DFT results

formula, case, theory, remark, result
non-crystalline ZrO2, "reaction Zr-O + H2O → Zr-OH + H-O of one molecule with one Zr-O bond, at one 2.05 Å bond picked as typical, with the attacked Zr bonded to 6 O, and the leaving O to 3 Zr at angles of 99° and 125° to the bond, with the molecule beside it, before it reacts", r2SCAN+rVV10, a learned potential made the glass; other bonds change too, distance between the attacked Zr and the leaving O 2.06 Å; Zr(attacked)–O(molecule) distance 3.24 Å; distance between the O of the molecule and the transferred H 1.09 Å; distance d(O–H) between the leaving and transferred atoms 3.30 Å
hexagonal La2O3 with a bare (0001) surface, "C atom (in C2H3O2; bonded to 2 O and C, and to La of the surface) of reacted acetic acid (split into C2H3O2 (on La) and H (on O)), coverage 0.83 per nm²", r2SCAN+rVV10, other products may be lower, length of the shortest carbon–oxygen bond 1.26 Å; longest C–O bond length 1.27 Å; r(C-C) 1.51 Å; C(adsorbate)-La(surface) bond distance 3.17 Å; z − z(top heavy atom of the adsorbate-free surface) 1.8 Å